Computed values

Compound  Symmetry  Method  Density of electronic states g(E) within roughly 0.2 eV on either side of the Fermi level [states/eV per atom]  Polycrystalline shear modulus in the Voigt-Reuss-Hill approximation [GPa]  VRH Young's modulus [GPa]  Single-crystal elastic constant C11 [GPa]  Single-crystal elastic constant C12 [GPa]  Single-crystal elastic constant C13 [GPa]
VMoNi8  #83  r²SCAN  1.114  95.91  254.2  343.9  174.6  206.9